Computed values

compound, space group, system, method, avg. NN distance rNN [Å], d_min(Sc–first shell) [Å], longest Sc bond length in the first coordination shell [Å]
ScAl7N8, Cm, "[100], [001] shear strain component = +4.5%", DFT-PBEsol, 1.896, 2.038, 2.064